Computed values

r2SCAN+rVV10 gives orthorhombic IrRa$_{2}$O$_{5}$ (Pnma, orthorhombic) an elongation of the equilibrium crystal shape of 1.46, a flatness of the equilibrium crystal habit of 1.28, a largest {hkl} Wulff area fraction of 38 %, a mean specific surface energy of the Wulff polyhedron of 0.794 J/m2, a 5 nm particle formation energy of -1.941 eV/atom and an ECS sphericity of 0.89. r2SCAN+rVV10 gives monoclinic Hg$_{3}$Se$_{2}$S (Cc, monoclinic) an elongation of the equilibrium crystal shape of 1.01, a flatness of the equilibrium crystal habit of 1.049, a largest {hkl} Wulff area fraction of 30 %, a mean specific surface energy of the Wulff polyhedron of 0.33 J/m2, a 5 nm particle formation energy of -0.143 eV/atom and an ECS sphericity of 0.92. r2SCAN+rVV10 predicts that Cd2SiCAs4 (I-4) has an elongation of the equilibrium crystal shape of 1, a flatness of the equilibrium crystal habit of 1.069, a largest {hkl} Wulff area fraction of 39 %, a mean specific surface energy of the Wulff polyhedron of 0.73 J/m2, a 5 nm particle formation energy of 0.307 eV/atom and an ECS sphericity of 0.94. r2SCAN+rVV10 gives NbRhP (Pnma) an elongation of the equilibrium crystal shape of 1.06, a flatness of the equilibrium crystal habit of 1.02, a largest {hkl} Wulff area fraction of 36 %, a mean specific surface energy of the Wulff polyhedron of 2.221 J/m2, a 5 nm particle formation energy of -0.743 eV/atom and an ECS sphericity of 0.94. DFT (r2SCAN) predicts that orthorhombic SnGd$_{3}$O (Pnma, orthorhombic) has an elongation of the equilibrium crystal shape of 1.05, a flatness of the equilibrium crystal habit of 1.01, a largest {hkl} Wulff area fraction of 26 %, a mean specific surface energy of the Wulff polyhedron of 0.834 J/m2, a 5 nm particle formation energy of -1.444 eV/atom and an ECS sphericity of 0.95. DFT (r2SCAN) predicts that tetragonal Mo$_{5}$Ta$_{4}$Hf (P4/mmm, tetragonal) has an elongation of the equilibrium crystal shape of 1, a flatness of the equilibrium crystal habit of 1.065, a mean specific surface energy of the Wulff polyhedron of 2.75 J/m2, a 5 nm particle formation energy of 0.225 eV/atom and an ECS sphericity of 0.95. DFT (r2SCAN) predicts that trigonal ZnMg$_{2}$O$_{3}$ (P-3m1, trigonal) has an elongation of the equilibrium crystal shape of 1, a flatness of the equilibrium crystal habit of 1, a largest {hkl} Wulff area fraction of 100 %, a mean specific surface energy of the Wulff polyhedron of 1.00 J/m2, a 5 nm particle formation energy of -2.406 eV/atom and an ECS sphericity of 0.806. DFT (r2SCAN) predicts that monoclinic ZrSc$_{5}$N$_{6}$ (C2/m, monoclinic) has an elongation of the equilibrium crystal shape of 1, a flatness of the equilibrium crystal habit of 1, a mean specific surface energy of the Wulff polyhedron of 1.432 J/m2, a 5 nm particle formation energy of -2.026 eV/atom and an ECS sphericity of 0.81.